We ran a fit to the RPA's screening (on r2SCAN's bands) on rhombohedral LuCl3 in R-3 and found that its inverse screening length μ is 1.27 Å⁻¹.